DFT results

Compound & Symmetry & Case & Theory & Result \\
\hline
ThLa2O4Te & P4/nmm & - & r2SCAN & density 7.53 g/cm³; energy above competing phases 13 meV/atom; cohesive energy 7.05 eV/atom \\
Pt3SrSe4 & P4/m & temperature: 300 & Boltzmann equation in PET-MAD, on a structure that the potential relaxed and DFT didn't & mean lattice thermal conductivity at 300 K by the Boltzmann equation in a learned potential 6.52 W/(m K); lattice thermal conductivity in its best direction at 300 K by the Boltzmann equation in a learned potential 10.95 W/(m K); lattice thermal conductivity in its worst direction at 300 K by the Boltzmann equation in a learned potential 4.30 W/(m K); ratio of the best direction's lattice thermal conductivity to the worst's at 300 K by the Boltzmann equation in a learned potential 2.55; mean lattice thermal conductivity with one isotope of each element at 300 K by the Boltzmann equation in a learned potential 6.65 W/(m K); mean width of the phonons, as a share of their frequency, at 300 K by the Boltzmann equation in a learned potential 0.8 % \\